First-principles data

crystal	space group	system	theory	result
BaCaCuZn4Ge3	P-4m2	(001) plane strained biaxially by +3%	PBEsol	mean density of states in a window of roughly ±0.4 eV centred on EF 0.345 states/eV per atom; ΔE vs. the undeformed cell 9.644 meV/atom; average in-plane stress (tensile positive) 2.498 GPa
Cu2CoS3	Pmmn	ε = +1% along [001], all other strain components zero	LDA	mean density of states in a window of roughly ±0.4 eV centred on EF 0.708 states/eV per atom
SrCuO6I	P-31c	-	PBEsol	mean density of states in a window of roughly ±0.4 eV centred on EF 0.555 states/eV per atom; total-energy difference E − E(ordered P312) -0.175 meV/atom
Sc3IrRhGe	I4/mmm	-	r²SCAN	mean density of states in a window of roughly ±0.4 eV centred on EF 0.368 states/eV per atom